formula	symmetry	case	theory	result
SmBiO	P4/nmm, #129	U: 5, valence: 3	r2SCAN+U, with Sm³⁺ and U = 5 eV	position of the highest filled 4f level by r2SCAN+U -4.8 eV; position of the lowest empty 4f level by r2SCAN+U 0.1 eV
NaYHg2S4	C2/m	-	r2SCAN	density 5.38 g/cm³; energy above competing phases 87 meV/atom; cohesive energy 3.35 eV/atom
Ba4ZrTi3O12	P4mm	-	r2SCAN	calculated band gap 2.53 eV
FeCrBr4	P2/c, #13	-	r2SCAN+U+rVV10	volume 25.9 Å³ per atom
MgNiCo3O8	R3m	-	r2SCAN+U	formation energy -1.31 eV per atom
PbAlF5	P4/nmm, #129	-	r2SCAN+rVV10	shear modulus 46 GPa; Young's modulus 119 GPa
LuVNi2Sb2	I-42d, #122	-	r2SCAN	volume 18.7 Å³ per atom
MnRhH3	R-3c, #167	-	r2SCAN	volume 8.0 Å³ per atom
SrCu2O3	Cmmm, #65	-	r2SCAN+rVV10	formation energy -1.58 eV per atom
Nb5ZnSi2	I4/mcm, #140	-	r2SCAN	formation energy -0.52 eV per atom
Ra2MnCl6	R-3, #148	-	r2SCAN+U	volume 27.9 Å³ per atom
NdPtAl2Si	I4mm, #107	-	PBE	density 7.30 g/cm³; energy above competing phases -39 meV/atom; states at Fermi level 0.25 per eV per atom
MnNi3CuIn	R3m	-	r2SCAN	formation energy -0.10 eV per atom
NbFeSi	Pnma	-	r2SCAN	spin polarisation of a current along its best direction 2 %; largest altermagnetic splitting 0.40 eV; mean altermagnetic splitting 0.082 eV; lead of the best altermagnetic order over the best other 61.4 meV per magnetic atom
PbBiSbTe4	R-3m, #166	-	r2SCAN	formation energy -0.28 eV per atom
KSmS2	R-3m, #166	-	r2SCAN+rVV10	density 3.95 g/cm³; energy above competing phases -179 meV/atom